{"compound": "neutral complex [Fe(CH2N5)(CH3N5)(OH)2(H2O)2] in water", "system": "octahedral, sextet, ligand bound by 2 ring N, protonated at ring N; ligand, in any protonation state: 5-aminotetrazolate", "method": "B3LYP-D4/C-PCM with 12 explicit outer waters", "average Fe–N(ring) bond length [Å]": 2.161, "average Fe–OH bond length [Å]": 1.921, "mean Fe–O(aqua) distance [Å]": 2.189, "number of H-bonds donated by the solute to the outer waters": 7, "number of HOH···solute hydrogen bonds from the outer waters": 6}